{"compound": "Ba₃BiSnO₄", "space_group": "P4/nmm", "method": "r2SCAN meta-GGA", "V/N [Å³/atom]": 21.6}
{"compound": "AcMgAgBiAs", "space_group": "P3m1", "system": "(11-20) facet", "method": "r2SCAN+rVV10", "surface formation energy [J m⁻²]": 0.83}
{"compound": "TiTaO₃", "space_group": "P-1", "method": "r2SCAN+U", "formation energy per atom [eV per atom]": -2.88}
{"compound": "MnIr3", "space_group": "R-3m", "method": "r2SCAN meta-GGA", "formation energy per atom [eV per atom]": -0.17}